Relaxed structures from a DFT study of Li on Al's site next to Mg on Al's site in AlN (P63mc)

They can include metastable forms and reference structures, such as a clean host or a free molecule. Learned potentials proposed many of the starting structures, and made any amorphous part.

A periodic cell (Al148LiMgN150, net moment 3 μB), relaxed in r2SCAN:
300
Lattice="15.5355 0 0 -7.7677 13.4541 0 0 0 14.9367" pbc="T T T"
Al 6.214 1.792 0.003
Al 9.306 1.803 0.012
Al 12.448 1.806 0.001
Al 1.557 4.487 -0.001
Al 4.662 4.485 0.002
Al 7.767 4.487 0.003
Al 3.108 7.177 0.002
Al 6.214 7.176 0.001
Al -4.66 9.867 0
Al -1.553 9.868 0.001
Al 1.552 9.868 0.003
Al 4.662 9.865 0.003
Al 3.107 12.54 0.012
Al -3.106 12.557 0.001
Al 0.002 12.559 0.002
N 0.04 1.801 1.885
N 3.111 1.795 1.898
N 6.189 1.795 1.9
N 9.211 1.86 1.874
N 12.556 1.868 1.872
N -1.528 4.517 1.885
N 1.56 4.489 1.899
N 4.659 4.487 1.901
N 7.753 4.508 1.902
N 10.867 4.493 1.888
N -3.108 7.178 1.9
N 0.002 7.179 1.898
N 3.108 7.173 1.901
N 6.214 7.176 1.9
N 9.32 7.18 1.9
N 1.541 9.844 1.9
N 4.673 9.843 1.902
N -4.661 9.866 1.9
N -1.557 9.866 1.902
N 7.77 9.864 1.9
N 3.109 12.43 1.874
N 6.217 12.547 1.888
N -6.212 12.556 1.9
N -3.11 12.555 1.902
N -0.003 12.556 1.903
Mg 10.896 0.91 2.434
Al 14.011 0.903 2.423
Al 12.448 3.611 2.423
Al 1.568 0.895 2.484
Al 4.656 0.895 2.488
Al 7.754 0.907 2.483
Al 0.007 3.592 2.477
Al 3.11 3.588 2.486
Al 6.213 3.588 2.485
Al 9.301 3.595 2.483
Al -1.548 6.293 2.484
Al 1.555 6.282 2.486
Al 4.661 6.279 2.488
Al 7.764 6.286 2.489
Al 10.873 6.281 2.482
Al -3.109 8.972 2.489
Al -0.005 8.967 2.488
Al 3.106 8.969 2.485
Al 6.219 8.963 2.489
Al 9.323 8.971 2.486
Al 1.555 11.644 2.483
Al 4.656 11.64 2.483
Al -4.66 11.658 2.489
Al -1.553 11.661 2.489
Al 7.769 11.658 2.482
N 14.171 0.791 4.324
N 12.43 3.805 4.324
N 1.57 0.894 4.389
N 4.653 0.893 4.391
N 7.738 0.895 4.392
N 0.007 3.592 4.387
N 3.108 3.588 4.39
N 6.208 3.589 4.39
N 9.305 3.598 4.396
N -1.548 6.295 4.389
N 1.554 6.28 4.39
N 4.66 6.278 4.39
N 7.764 6.284 4.393
N 10.867 6.292 4.387
N -3.11 8.97 4.39
N -0.007 8.966 4.391
N 3.104 8.964 4.39
N 6.217 8.964 4.393
N 9.323 8.971 4.389
N 1.537 11.637 4.392
N 4.661 11.641 4.396
N 7.775 11.647 4.387
N -4.662 11.658 4.39
N -1.559 11.658 4.392
N 10.734 0.816 4.496
Li 12.415 1.787 4.844
Al 0.049 1.82 5.003
Al 3.117 1.798 4.984
Al 6.198 1.796 4.982
Al 9.258 1.817 5.011
Al -1.507 4.515 5.003
Al 1.565 4.492 4.979
Al 4.659 4.487 4.979
Al 7.752 4.493 4.981
Al 10.823 4.508 5.002
Al -3.109 7.18 4.981
Al 0.008 7.183 4.984
Al 3.108 7.174 4.979
Al 6.21 7.174 4.982
Al 9.31 7.182 4.983
Al 4.66 9.849 4.981
Al -4.661 9.867 4.98
Al -1.557 9.867 4.98
Al 1.547 9.852 4.982
Al 7.768 9.854 4.983
Al 3.095 12.492 5.011
Al 6.208 12.501 5.002
Al -6.212 12.554 4.981
Al -3.109 12.555 4.98
Al -0.004 12.556 4.979
N 0.008 1.798 6.886
N 3.106 1.795 6.882
N 6.205 1.795 6.882
N 9.298 1.805 6.901
N 12.428 1.794 6.933
N -1.547 4.49 6.886
N 1.553 4.485 6.879
N 4.658 4.485 6.879
N 7.761 4.489 6.882
N 10.865 4.49 6.887
N -3.109 7.175 6.88
N 0 7.175 6.882
N 3.106 7.173 6.879
N 6.212 7.174 6.882
N 9.318 7.177 6.881
N -4.662 9.866 6.88
N -1.556 9.865 6.88
N 1.55 9.859 6.882
N 4.66 9.859 6.882
N 7.767 9.864 6.881
N 3.105 12.532 6.901
N 6.214 12.546 6.887
N -6.216 12.557 6.88
N -3.11 12.557 6.88
N -0.003 12.556 6.882
Al 10.864 0.891 7.437
Al 1.558 0.894 7.476
Al 4.658 0.895 7.473
Al 7.754 0.894 7.478
Al 13.981 0.895 7.454
Al 0.003 3.59 7.481
Al 3.107 3.589 7.472
Al 6.209 3.588 7.472
Al 9.311 3.593 7.484
Al 12.426 3.589 7.454
Al -1.554 6.285 7.476
Al 1.554 6.279 7.472
Al 4.659 6.278 7.471
Al 7.764 6.28 7.473
Al 10.872 6.284 7.475
Al -3.109 8.97 7.47
Al -0.003 8.968 7.473
Al 3.105 8.966 7.472
Al 6.213 8.966 7.473
Al 9.321 8.97 7.473
Al 4.66 11.65 7.484
Al -4.661 11.659 7.47
Al -1.556 11.659 7.469
Al 1.544 11.651 7.479
Al 7.771 11.656 7.475
N 1.555 0.896 9.371
N 4.659 0.896 9.37
N 7.762 0.895 9.374
N 10.87 0.895 9.356
N 13.985 0.894 9.364
N 0.001 3.589 9.373
N 3.106 3.588 9.37
N 6.212 3.588 9.37
N 9.318 3.591 9.377
N 12.428 3.593 9.364
N -1.554 6.281 9.371
N 1.553 6.278 9.37
N 4.659 6.278 9.37
N 7.766 6.28 9.37
N 10.873 6.282 9.37
N -3.108 8.97 9.369
N -0.002 8.969 9.37
N 3.106 8.968 9.37
N 6.214 8.968 9.37
N 9.321 8.97 9.37
N -4.661 11.66 9.369
N -1.556 11.659 9.368
N 1.549 11.657 9.374
N 4.661 11.656 9.377
N 7.77 11.658 9.37
Al 12.424 1.792 9.942
Al 0 1.793 9.957
Al 3.108 1.794 9.961
Al 6.211 1.795 9.962
Al 9.321 1.792 9.956
Al -1.555 4.486 9.957
Al 1.555 4.486 9.962
Al 4.66 4.485 9.961
Al 7.763 4.486 9.962
Al 10.873 4.487 9.957
Al -3.108 7.178 9.96
Al 0 7.177 9.961
Al 3.107 7.175 9.961
Al 6.213 7.175 9.961
Al 9.319 7.176 9.961
Al -4.661 9.866 9.96
Al -1.555 9.867 9.96
Al 1.552 9.864 9.962
Al 4.659 9.862 9.962
Al 7.767 9.865 9.961
Al -6.213 12.556 9.96
Al -3.108 12.556 9.96
Al -0.004 12.555 9.961
Al 3.105 12.559 9.956
Al 6.215 12.556 9.957
N 0.002 1.795 11.855
N 3.108 1.795 11.858
N 6.213 1.795 11.858
N 9.323 1.792 11.857
N 12.427 1.793 11.851
N -1.552 4.487 11.855
N 1.555 4.486 11.859
N 4.66 4.485 11.86
N 7.764 4.486 11.857
N 10.875 4.488 11.854
N -3.108 7.178 11.857
N 0.001 7.177 11.858
N 3.107 7.176 11.86
N 6.213 7.175 11.859
N 9.32 7.177 11.858
N -4.661 9.867 11.859
N -1.554 9.867 11.858
N 1.554 9.865 11.858
N 4.66 9.863 11.857
N 7.768 9.865 11.858
N -6.213 12.556 11.857
N -3.107 12.557 11.858
N -0.003 12.556 11.856
N 3.106 12.561 11.857
N 6.216 12.556 11.854
Al 1.556 0.896 12.444
Al 4.662 0.897 12.449
Al 7.767 0.896 12.446
Al 13.982 0.897 12.439
Al 0.001 3.589 12.441
Al 3.108 3.588 12.449
Al 9.32 3.588 12.442
Al 12.428 3.588 12.439
Al -1.553 6.282 12.444
Al 1.554 6.28 12.449
Al 4.661 6.279 12.45
Al 7.767 6.279 12.449
Al 10.874 6.28 12.446
Al -3.107 8.971 12.449
Al 0 8.971 12.449
Al 6.213 8.969 12.449
Al 9.321 8.97 12.449
Al -4.66 11.66 12.449
Al 1.552 11.661 12.446
Al 4.66 11.659 12.442
Al 7.769 11.659 12.446
Al 10.876 0.898 12.463
Al 6.214 3.588 12.451
Al 3.107 8.97 12.451
Al -1.553 11.661 12.45
N 1.56 0.895 14.341
N 4.66 0.896 14.346
N 7.761 0.894 14.338
N 13.994 0.893 14.336
N 0.004 3.59 14.341
N 3.108 3.588 14.348
N 6.214 3.588 14.349
N 9.319 3.596 14.334
N 12.431 3.6 14.336
N -1.552 6.286 14.341
N 1.554 6.28 14.348
N 4.661 6.279 14.349
N 7.767 6.281 14.346
N 10.875 6.284 14.345
N -3.107 8.971 14.348
N -0.002 8.97 14.346
N 3.107 8.97 14.349
N 6.216 8.968 14.346
N 9.322 8.97 14.348
N -4.66 11.66 14.348
N -1.555 11.66 14.349
N 1.547 11.657 14.338
N 4.666 11.654 14.334
N 7.772 11.658 14.345
N 10.879 0.9 14.372
Al 0.01 1.795 14.922
Al 3.111 1.794 14.935
Al -1.548 4.493 14.922
Al 10.87 4.487 14.922
Al -3.107 7.178 14.934
Al 0.001 7.179 14.935
Al 9.32 7.177 14.935
Al 7.768 9.865 14.935
Al -6.212 12.557 14.934
Al 6.213 12.552 14.922

A periodic cell (Al148LiMgN150, charge -1, net moment 2 μB), relaxed in r2SCAN:
300
Lattice="15.5355 0 0 -7.7677 13.4541 0 0 0 14.9367" pbc="T T T"
Al -0.001 1.794 0.002
Al 3.106 1.795 0.002
Al 6.212 1.793 0.002
Al 9.319 1.793 0
Al 12.427 1.793 0.001
Al -1.554 4.484 -0.001
Al 1.553 4.484 0.002
Al 4.659 4.485 0
Al 7.763 4.483 0.001
Al -0.001 7.175 0
Al 3.105 7.176 0.002
Al 6.21 7.173 0.001
Al -1.556 9.866 -0.001
Al 1.552 9.866 0.003
Al 4.658 9.866 0
Al -6.216 12.559 -0.001
Al -3.108 12.558 0
Al -0.002 12.557 0.003
Al 3.105 12.557 0.003
Al 6.212 12.558 0.001
N 0 1.795 1.901
N 3.106 1.795 1.901
N 6.214 1.794 1.9
N 9.319 1.791 1.898
N 12.427 1.792 1.9
N -1.553 4.483 1.898
N 1.554 4.485 1.901
N 4.66 4.485 1.898
N 7.766 4.483 1.9
N 10.875 4.478 1.896
N -3.103 7.177 1.897
N 0.001 7.176 1.9
N 3.106 7.177 1.9
N 6.211 7.176 1.9
N 9.317 7.174 1.89
N -4.658 9.871 1.897
N -1.553 9.868 1.899
N 1.553 9.867 1.902
N 4.657 9.867 1.898
N 7.762 9.871 1.896
N -6.216 12.56 1.898
N -3.107 12.559 1.9
N -0.001 12.558 1.902
N 3.105 12.557 1.901
N 6.211 12.559 1.9
Al 1.553 0.898 2.491
Al 4.661 0.899 2.492
Al 7.767 0.899 2.494
Al 10.872 0.897 2.491
Al 13.981 0.897 2.49
Al 0 3.588 2.491
Al 3.109 3.59 2.493
Al 6.214 3.59 2.495
Al 9.318 3.587 2.49
Al 12.428 3.586 2.488
Al -1.552 6.277 2.487
Al 1.555 6.279 2.492
Al 4.662 6.279 2.495
Al 7.764 6.277 2.493
Al 10.874 6.276 2.47
Al -3.107 8.97 2.484
Al -0.001 8.97 2.491
Al 3.107 8.969 2.494
Al 6.211 8.969 2.49
Al 9.318 8.971 2.47
Al -4.662 11.663 2.487
Al -1.554 11.661 2.491
Al 1.552 11.66 2.493
Al 4.659 11.659 2.491
Al 7.765 11.662 2.488
N 1.554 0.899 4.39
N 4.66 0.898 4.389
N 7.767 0.897 4.392
N 10.875 0.896 4.388
N 13.983 0.898 4.388
N 0.001 3.588 4.39
N 3.107 3.589 4.392
N 6.211 3.589 4.387
N 9.325 3.584 4.379
N 12.433 3.585 4.385
N -1.55 6.276 4.384
N 1.554 6.279 4.389
N 4.659 6.277 4.387
N 7.768 6.279 4.401
N 10.881 6.273 4.369
N -3.107 8.971 4.381
N -0.001 8.97 4.389
N 3.107 8.97 4.392
N 6.212 8.976 4.379
N 9.319 8.979 4.369
N -4.662 11.666 4.384
N -1.555 11.66 4.389
N 1.552 11.66 4.391
N 4.659 11.662 4.388
N 7.767 11.667 4.385
Al 9.324 7.178 4.932
Al 0 1.795 4.98
Al 3.108 1.796 4.982
Al 6.215 1.799 4.986
Al 9.322 1.797 4.987
Al 12.427 1.793 4.979
Al -1.554 4.484 4.98
Al 1.555 4.486 4.982
Al 4.666 4.489 4.987
Al 7.772 4.48 5.018
Al 10.873 4.478 4.971
Al -3.106 7.175 4.965
Al 0.001 7.175 4.978
Al 3.111 7.174 4.986
Al 6.212 7.183 5.018
Al -4.661 9.869 4.965
Al -1.556 9.866 4.98
Al 1.554 9.866 4.983
Al 4.663 9.866 4.987
Al 7.76 9.869 4.971
Al -6.216 12.559 4.98
Al -3.108 12.56 4.978
Al -0.001 12.559 4.983
Al 3.107 12.558 4.981
Al 6.212 12.558 4.979
N 9.525 7.294 6.823
N -0.001 1.794 6.88
N 3.104 1.794 6.881
N 6.203 1.776 6.881
N 9.335 1.77 6.883
N 12.432 1.786 6.877
N 7.781 4.368 6.866
N -1.552 4.482 6.88
N 1.551 4.483 6.881
N 4.658 4.484 6.884
N 10.885 4.461 6.863
N -3.085 7.179 6.858
N -0.001 7.177 6.876
N 3.085 7.176 6.881
N 6.12 7.247 6.866
N -4.647 9.885 6.858
N -1.555 9.866 6.879
N 1.549 9.867 6.881
N 4.646 9.892 6.883
N 7.751 9.888 6.862
N -6.217 12.561 6.88
N -3.107 12.557 6.876
N -0.002 12.554 6.881
N 3.104 12.556 6.88
N 6.209 12.565 6.877
Li 7.683 6.23 7.378
Al 1.552 0.9 7.472
Al 4.657 0.896 7.472
Al 7.768 0.899 7.467
Al 10.878 0.891 7.472
Al 13.982 0.898 7.471
Al 0.001 3.587 7.472
Al 3.111 3.591 7.471
Al 6.227 3.589 7.467
Al 9.316 3.579 7.469
Al 12.431 3.575 7.473
Al 10.939 6.228 7.494
Al -1.543 6.275 7.474
Al 1.55 6.278 7.471
Al 4.668 6.29 7.467
Al -3.112 8.968 7.468
Al -0.002 8.969 7.469
Al 3.109 8.97 7.467
Al 6.203 8.971 7.469
Al 9.309 9.052 7.494
Al -4.66 11.672 7.474
Al -1.555 11.66 7.469
Al 1.552 11.66 7.469
Al 4.656 11.668 7.472
Al 7.758 11.67 7.473
N 11.002 6.199 9.333
N 9.315 9.12 9.333
N 1.552 0.901 9.371
N 4.655 0.893 9.372
N 7.767 0.891 9.372
N 10.879 0.888 9.374
N 13.982 0.898 9.371
N 0.002 3.585 9.371
N 3.102 3.586 9.372
N 6.191 3.555 9.372
N 9.333 3.567 9.377
N 12.445 3.559 9.371
N -1.526 6.276 9.37
N 1.546 6.277 9.372
N 4.62 6.277 9.372
N -3.11 8.968 9.368
N -0.002 8.97 9.37
N 3.1 8.973 9.372
N 6.202 8.992 9.377
N -4.65 11.687 9.37
N -1.555 11.659 9.37
N 1.551 11.66 9.371
N 4.654 11.669 9.374
N 7.751 11.69 9.371
N 7.648 6.21 9.51
Mg 9.361 7.199 9.91
Al -0.002 1.794 9.959
Al 3.105 1.794 9.959
Al 6.207 1.779 9.958
Al 9.325 1.784 9.959
Al 12.431 1.784 9.963
Al 7.755 4.419 9.951
Al -1.554 4.482 9.956
Al 1.552 4.484 9.959
Al 4.659 4.485 9.954
Al 10.892 4.471 9.959
Al -3.093 7.161 9.956
Al 0.004 7.177 9.963
Al 3.09 7.178 9.958
Al 6.15 7.198 9.951
Al -4.667 9.887 9.956
Al -1.56 9.864 9.957
Al 1.549 9.868 9.958
Al 4.653 9.876 9.959
Al 7.764 9.89 9.959
Al -6.218 12.56 9.956
Al -3.105 12.562 9.963
Al -0.002 12.554 9.958
Al 3.103 12.556 9.962
Al 6.206 12.566 9.963
N -0.002 1.794 11.861
N 3.105 1.793 11.861
N 6.211 1.786 11.861
N 9.32 1.786 11.862
N 12.428 1.789 11.864
N -1.553 4.483 11.86
N 1.551 4.485 11.861
N 4.656 4.483 11.859
N 7.763 4.469 11.863
N 10.878 4.476 11.865
N -3.105 7.174 11.862
N -0.001 7.177 11.863
N 3.098 7.178 11.861
N 6.198 7.181 11.863
N -4.662 9.871 11.862
N -1.556 9.866 11.859
N 1.549 9.867 11.86
N 4.653 9.87 11.862
N 7.761 9.875 11.866
N -6.216 12.559 11.86
N -3.107 12.557 11.863
N -0.003 12.554 11.86
N 3.102 12.555 11.863
N 6.209 12.56 11.865
N 9.313 7.172 11.971
Al 1.552 0.897 12.448
Al 7.765 0.894 12.448
Al -0.002 3.588 12.448
Al 3.105 3.588 12.447
Al 6.208 3.583 12.447
Al 9.323 3.585 12.445
Al 12.428 3.586 12.448
Al -1.557 6.278 12.448
Al 4.652 6.277 12.447
Al 7.764 6.277 12.443
Al -3.114 8.966 12.444
Al -0.004 8.97 12.448
Al 3.103 8.97 12.448
Al 6.212 8.974 12.446
Al -4.663 11.659 12.448
Al -1.556 11.658 12.448
Al 1.55 11.659 12.45
Al 7.765 11.662 12.448
Al 4.658 0.895 12.45
Al 10.873 0.895 12.45
Al 13.981 0.897 12.452
Al 1.55 6.278 12.45
Al 10.866 6.277 12.45
Al 9.315 8.964 12.45
Al 4.657 11.661 12.451
N 1.552 0.899 14.348
N 7.765 0.895 14.349
N 0 3.587 14.348
N 3.105 3.587 14.348
N 6.209 3.583 14.348
N 9.319 3.585 14.348
N 12.431 3.583 14.349
N -1.551 6.277 14.349
N 4.653 6.278 14.348
N -3.108 8.97 14.348
N -0.002 8.97 14.349
N 3.103 8.97 14.349
N 6.21 8.97 14.348
N -4.662 11.665 14.349
N -1.555 11.66 14.349
N 7.764 11.666 14.349
N 4.658 0.897 14.35
N 10.873 0.895 14.35
N 13.982 0.898 14.351
N 1.552 6.278 14.35
N 7.749 6.269 14.355
N 10.884 6.271 14.361
N 9.318 8.983 14.361
N 1.551 11.66 14.35
N 4.658 11.661 14.35
Al 10.875 4.481 14.935
Al -3.107 7.174 14.934
Al 9.314 7.172 14.909
Al -4.662 9.869 14.934
Al 7.763 9.87 14.935

A periodic cell (Al148LiMgN150, charge -2, net moment 1 μB), relaxed in r2SCAN:
300
Lattice="15.5355 0 0 -7.7677 13.4541 0 0 0 14.9367" pbc="T T T"
Al 0 1.794 0.001
Al 3.106 1.794 0.001
Al 6.214 1.794 0.001
Al 9.32 1.796 -0.001
Al 12.427 1.794 0
Al 1.553 4.484 0.001
Al 4.66 4.485 -0.001
Al -0.001 7.175 0
Al 3.107 7.175 0.001
Al -1.557 9.865 -0.001
Al 1.553 9.866 0.003
Al 4.661 9.864 -0.001
Al -3.109 12.557 0
Al -0.001 12.558 0.003
Al 3.106 12.557 0.003
Al 6.214 12.557 0
N 0 1.794 1.9
N 3.106 1.795 1.9
N 6.214 1.794 1.899
N 9.32 1.793 1.897
N 12.428 1.793 1.899
N -1.553 4.484 1.896
N 1.554 4.484 1.9
N 4.659 4.484 1.895
N 7.766 4.485 1.895
N 10.875 4.481 1.893
N -3.105 7.177 1.893
N 0.001 7.176 1.898
N 3.107 7.176 1.899
N 6.214 7.175 1.895
N 9.318 7.174 1.878
N -4.659 9.869 1.893
N -1.552 9.868 1.898
N 1.554 9.867 1.902
N 4.658 9.867 1.897
N 7.765 9.869 1.893
N -6.215 12.559 1.896
N -3.106 12.559 1.898
N 0 12.558 1.902
N 3.106 12.557 1.901
N 6.213 12.558 1.899
Al 1.554 0.896 2.492
Al 4.662 0.899 2.492
Al 7.768 0.901 2.495
Al 10.873 0.899 2.492
Al 13.981 0.897 2.491
Al -0.001 3.589 2.492
Al 3.11 3.59 2.494
Al 6.217 3.593 2.496
Al 9.318 3.592 2.492
Al 12.425 3.59 2.489
Al -1.556 6.279 2.488
Al 1.555 6.28 2.492
Al 4.666 6.279 2.496
Al 7.772 6.282 2.508
Al 10.867 6.281 2.484
Al -3.11 8.968 2.488
Al -0.001 8.969 2.492
Al 3.11 8.968 2.495
Al 6.216 8.965 2.492
Al 9.319 8.962 2.484
Al -4.662 11.659 2.488
Al -1.554 11.66 2.492
Al 1.553 11.661 2.494
Al 4.661 11.658 2.492
Al 7.768 11.657 2.489
N 1.553 0.898 4.39
N 4.66 0.898 4.388
N 7.768 0.899 4.392
N 10.875 0.897 4.388
N 13.982 0.898 4.388
N 0.001 3.588 4.39
N 3.106 3.587 4.39
N 6.209 3.588 4.383
N 9.325 3.585 4.378
N 12.433 3.586 4.384
N -1.548 6.277 4.382
N 1.554 6.278 4.388
N 4.658 6.275 4.383
N 7.773 6.282 4.401
N 10.881 6.276 4.372
N -3.104 8.971 4.381
N 0.001 8.97 4.389
N 3.108 8.97 4.392
N 6.214 8.974 4.378
N 9.321 8.977 4.372
N -4.66 11.666 4.382
N -1.553 11.661 4.389
N 1.553 11.661 4.392
N 4.66 11.661 4.388
N 7.768 11.666 4.384
Al 0 1.794 4.981
Al 3.109 1.795 4.983
Al 6.215 1.803 4.989
Al 9.322 1.804 4.99
Al 12.427 1.796 4.981
Al -1.556 4.487 4.981
Al 1.555 4.486 4.983
Al 4.667 4.489 4.988
Al 7.77 4.489 5.029
Al 10.87 4.488 4.977
Al -3.11 7.174 4.98
Al 0 7.174 4.981
Al 3.115 7.172 4.989
Al 6.219 7.176 5.029
Al 9.33 7.181 5.038
Al -4.664 9.865 4.98
Al -1.557 9.865 4.983
Al 1.556 9.865 4.984
Al 4.669 9.862 4.99
Al 7.768 9.861 4.978
Al -6.214 12.555 4.981
Al -3.109 12.559 4.981
Al 0 12.561 4.984
Al 3.109 12.559 4.983
Al 6.215 12.556 4.981
N 0 1.794 6.88
N 3.102 1.793 6.882
N 6.199 1.772 6.882
N 9.337 1.772 6.884
N 12.434 1.79 6.878
N 7.767 4.359 6.867
N -1.549 4.482 6.88
N 1.55 4.482 6.882
N 4.651 4.48 6.883
N 10.885 4.469 6.863
N -3.063 7.179 6.863
N 0.005 7.176 6.877
N 3.08 7.174 6.882
N 6.105 7.239 6.867
N 9.45 7.25 6.874
N -4.636 9.903 6.863
N -1.548 9.87 6.88
N 1.553 9.868 6.882
N 4.649 9.891 6.884
N 7.759 9.884 6.863
N -6.215 12.563 6.88
N -3.105 12.562 6.877
N 0.001 12.556 6.882
N 3.108 12.558 6.881
N 6.213 12.565 6.878
Li 7.787 6.29 7.316
Al 1.552 0.897 7.471
Al 4.658 0.895 7.471
Al 7.768 0.905 7.465
Al 10.879 0.895 7.47
Al 13.982 0.898 7.471
Al -0.001 3.587 7.471
Al 3.11 3.59 7.471
Al 6.229 3.591 7.463
Al 9.311 3.597 7.462
Al 12.424 3.589 7.47
Al -1.547 6.28 7.472
Al 1.55 6.278 7.471
Al 4.67 6.29 7.463
Al 10.888 6.283 7.464
Al -3.115 8.965 7.46
Al 0 8.968 7.468
Al 3.114 8.966 7.465
Al 6.216 8.957 7.462
Al 9.331 8.98 7.464
Al -4.657 11.666 7.472
Al -1.555 11.661 7.468
Al 1.555 11.661 7.468
Al 4.661 11.666 7.47
Al 7.766 11.656 7.47
N 11.011 6.201 9.324
N 9.321 9.127 9.324
N 1.551 0.901 9.372
N 4.654 0.892 9.373
N 7.768 0.891 9.372
N 10.88 0.888 9.374
N 13.983 0.898 9.372
N 6.186 3.549 9.372
N 0.002 3.584 9.372
N 3.1 3.584 9.373
N 9.333 3.568 9.375
N 12.447 3.559 9.371
N -1.52 6.276 9.372
N 1.546 6.276 9.373
N 4.612 6.274 9.372
N -3.104 8.972 9.366
N 0.002 8.971 9.371
N 3.101 8.973 9.372
N 6.202 8.99 9.375
N -4.647 11.692 9.372
N -1.552 11.661 9.371
N 1.553 11.661 9.371
N 4.655 11.67 9.374
N 7.752 11.691 9.371
N 7.636 6.203 9.543
Al 7.751 4.417 9.943
Al 10.892 4.481 9.945
Al -3.095 7.16 9.944
Al 6.147 7.195 9.943
Mg 9.352 7.194 9.859
Al -4.668 9.885 9.944
Al 7.773 9.884 9.945
Al -0.001 1.794 9.958
Al 3.105 1.793 9.958
Al 6.206 1.779 9.957
Al 9.327 1.788 9.955
Al 12.431 1.787 9.96
Al -1.555 4.484 9.953
Al 1.552 4.484 9.958
Al 4.66 4.485 9.951
Al 0.005 7.177 9.961
Al 3.09 7.177 9.957
Al -1.559 9.864 9.953
Al 1.552 9.868 9.957
Al 4.658 9.875 9.955
Al -6.216 12.557 9.953
Al -3.104 12.561 9.961
Al 0 12.556 9.957
Al 3.105 12.557 9.961
Al 6.209 12.564 9.96
N -0.001 1.794 11.861
N 3.105 1.793 11.861
N 6.211 1.785 11.862
N 9.321 1.786 11.86
N 12.429 1.789 11.864
N -1.552 4.483 11.859
N 1.551 4.485 11.861
N 4.656 4.482 11.859
N 7.763 4.464 11.861
N 10.879 4.475 11.859
N -3.101 7.176 11.857
N 0.001 7.178 11.864
N 3.097 7.178 11.862
N 6.193 7.182 11.861
N -4.658 9.873 11.857
N -1.553 9.867 11.858
N 1.551 9.868 11.86
N 4.653 9.871 11.86
N 7.761 9.875 11.859
N -6.215 12.56 11.859
N -3.105 12.558 11.864
N -0.001 12.555 11.86
N 3.104 12.556 11.863
N 6.209 12.561 11.864
N 9.315 7.172 11.951
Al 1.552 0.896 12.446
Al 4.659 0.895 12.45
Al 7.767 0.896 12.446
Al 10.874 0.896 12.448
Al -0.002 3.588 12.446
Al 3.106 3.588 12.445
Al 6.21 3.583 12.444
Al 9.324 3.588 12.44
Al 12.426 3.588 12.444
Al -1.558 6.28 12.443
Al 1.55 6.279 12.45
Al 4.654 6.278 12.444
Al 7.768 6.279 12.425
Al 10.863 6.281 12.434
Al -3.114 8.966 12.437
Al -0.003 8.97 12.447
Al 3.105 8.97 12.446
Al 6.215 8.973 12.44
Al 9.317 8.959 12.434
Al -4.662 11.657 12.443
Al -1.555 11.658 12.447
Al 1.552 11.66 12.449
Al 4.659 11.66 12.448
Al 7.766 11.659 12.444
Al 13.981 0.897 12.45
N 1.553 0.898 14.348
N 4.659 0.897 14.35
N 7.766 0.895 14.348
N 10.874 0.895 14.349
N 0 3.587 14.348
N 3.104 3.587 14.347
N 6.209 3.583 14.346
N 9.32 3.585 14.344
N 12.431 3.584 14.346
N -1.55 6.277 14.346
N 1.552 6.278 14.35
N 4.654 6.277 14.346
N 7.75 6.269 14.343
N 10.885 6.271 14.349
N -3.107 8.97 14.343
N 0 8.97 14.348
N 3.104 8.97 14.348
N 6.211 8.97 14.344
N 9.32 8.983 14.349
N -4.661 11.664 14.346
N -1.553 11.66 14.348
N 1.552 11.66 14.35
N 4.659 11.661 14.349
N 7.765 11.665 14.346
N 13.982 0.897 14.35
Al -1.555 4.485 14.934
Al 7.764 4.487 14.934
Al 10.874 4.485 14.932
Al -3.11 7.174 14.932
Al 6.214 7.172 14.934
Al 9.315 7.172 14.902
Al -4.664 9.866 14.932
Al 7.768 9.866 14.932
Al -6.215 12.556 14.934
